Task: estimate the r²SCAN result for Sc4ZrRu (space group P4/mmm).
Answer: product of resistivity and electron mean free path along the least favourable axis 27.7 ×10⁻¹⁶ Ω m²

Q: What does r²SCAN give for ZrNbGa6 (space group P4/mmm)?
A: The E_f is -0.43 eV atom⁻¹.

Task: estimate the r²SCAN result for the 193Ir Mössbauer spectrum of Ca₅IrAu₂ (space group Pbam).
Answer: Ir Mössbauer shift δ (w.r.t. Ir metal) 2.48 mm/s

Q: What does r²SCAN give for Zr₃PtGa₃ (space group C2/m)?
A: The product of resistivity and electron mean free path along the least favourable axis is 31.8 ×10⁻¹⁶ Ω m².

Q: What does r²SCAN give for NaPuMoO4(SeO4) (space group I-4)?
A: The effective density of states in the valence band at 300 K is 7.5e+20 cm^-3, the separation of the two highest valence bands in the VBM spin channel is 0.18 eV and the energy spacing ΔE between the α- and β-spin valence-band tops is 2.98 eV.

Task: estimate the r²SCAN result for CuAuZn2 (space group I4/mmm).
Answer: interband part of Im ε(ω) at a photon energy of 0.5 eV 46, interband part of Im ε(ω) at a photon energy of 0.75 eV 21, interband part of Im ε(ω) at a photon energy of 1 eV 8.4, interband part of Im ε(ω) at a photon energy of 1.25 eV 5.9, interband part of Im ε(ω) at a photon energy of 1.5 eV 4.8 and interband part of Im ε(ω) at a photon energy of 2 eV 6.0

Q: What does r²SCAN give for VFe₃As₄ (space group Pm)?
A: The product of resistivity and electron mean free path along the least favourable axis is 144 ×10⁻¹⁶ Ω m² and the spin polarization of the current is -5 %.

Q: What does r2SCAN shifted to the HSE06 gap give for TlAg₂PdF₈ (space group Cmmm)?
A: The index of refraction along a at a wavelength of 589 nm is 3.98, the n (E ∥ b, λ = 589 nm) is 2.66 and the refractive index nc at 589 nm is 2.19.